Computed values

Crystal  Symmetry  System  Functional  Remark  Result
O interstitial in amorphous InGaZnO4  -  at a site where it rests at charge 0 as a peroxide ion, with O bonded to Ga at 1.86 Å, and O bonded to Zn at 2.01 Å, In at 2.15 Å, Fermi level at the conduction band minimum, against ½O2  HISS  a learned potential made the glass; not checked against measurements, and a related check on crystals missed; a single hole may be bound too weakly; one site in one model  E_f (q = -1) -0.19 eV
silicon vacancy (V_Si) in the vicinity of the Si(001)-Si4O5N2 interface  -  5.0 Å past interface 2 into silicon, position bonded to 4 Si, electron chemical potential at the Si VBM, atomic chemical potential from Si  r2SCAN  one site in one model; not checked against measurements  E_f (q = +2) 3.25 eV; E_f (q = +1) 2.97 eV
adsorbed CH2C(N)N on Ni/Si-terminated NiSi(111)  -  -  rev-vdW-DF2  this method missed its lab check  E_form (ref. CH4(g), NH3(g), H2(g)) 2.12 eV
interstitial O near the interface of amorphous HfO2 on amorphous InGaZn4O7  -  2.8 Å into the amorphous InGaZn4O7 from interface 1, bonded to 1 In + 1 O + 1 Zn at charge +1, bonded to 1 Ga + 3 Zn at charge -2, Fermi level at the VBM of amorphous InGaZn4O7, against O2 molecules  HISS  one site in one model; its depth differs with its charge; not checked against measurements  E_f (q = -2) 5.83 eV
cyclo[CH2CH2CHCHCH]* on Ru(0001)  -  -  RPBE//rev-vdW-DF2  the same calculation in rev-vdW-DF2 missed its lab check  ΔEf [CH4(g)/H2(g) reference] 5.51 eV
CH3CNHCH3 adsorbed on the Ir (111) facet  -  -  RPBE//rev-vdW-DF2  the same calculation in rev-vdW-DF2 missed its lab check  E_form (ref. CH4(g), NH3(g), H2(g)) 2.97 eV
CHCHCHCHCHCH adsorbed on the Mo (110) facet  -  -  rev-vdW-DF2  this method missed its lab check  ΔEf [CH4(g)/H2(g) reference] 3.66 eV
HCO adsorbed on Rh(111) precovered with 7.9 O per nm²  -  1.01 nm² cell  r²SCAN+rVV10//rev-vdW-DF2  the same calculation in rev-vdW-DF2 missed its lab check on clean surfaces; the layer rearranges into a higher form than its reference, and a lower one may exist; the search may have missed a lower arrangement of the layer; the slab's lower magnetic state isn't used  E_form (ref. CH4(g), H2O(g), H2(g)) 2.25 eV
one added water molecule (whole or as two hydroxyls) in amorphous In-Ga oxide (In:Ga = 2:1)  -  at a site beside a void where it rests at charge 0 as two hydroxyls, with O bonded to In at 2.16 Å, In at 2.20 Å, In at 2.46 Å, and O bonded to Ga at 2.07 Å, Ga at 2.09 Å, In at 2.38 Å, Fermi level at the conduction band minimum, against water vapour  DD-PBE0  a learned potential made the glass; not checked against measurements, and a related check on crystals missed; without dispersion; one site in one model  E_f (q = 0) -1.32 eV
CH3C(O)CO adsorbed on Cu(111)  -  -  r²SCAN+rVV10//rev-vdW-DF2  the same calculation in rev-vdW-DF2 missed its lab check  E_form (ref. CH4(g), H2O(g), H2(g)) 4.87 eV
MoSi2 (moly disilicide)  No. 139  neutral missing Si atom  r2SCAN  not checked against measurements; may not be converged with the cell's size  defect formation energy with the Si chemical potential set to bulk Si 2.41 eV
cyclo[CH2CH2CH2CH2CH] adsorbed on the mixed Ru/Si-terminated (110) surface of CsCl-type RuSi  -  -  optB88-vdW//rev-vdW-DF2  the same calculation in rev-vdW-DF2 missed its lab check  ΔEf [CH4(g)/H2(g) reference] 3.58 eV
CH3CCHC adsorbed on the Ni (111) facet  -  -  rev-vdW-DF2  this method missed its lab check  ΔEf [CH4(g)/H2(g) reference] 4.13 eV